Computed values

At the HSE06 level, Ti6PtIn in Pm-3 shows a calculated band gap of 0.00 eV.

At the PBEsol level, SnGeSi in P-3m1 shows a calculated band gap of 0.00 eV.

At the HSE06 level, CoZn₂MnSe₄ in P4̄2m (-0.75% [001] uniaxial strain) shows a calculated band gap of 1.84 eV.

According to BEEF-vdW, ordered Ta₀.₅Nb₀.₅Mo₄ in Cmmm has a calculated band gap of 0.00 eV.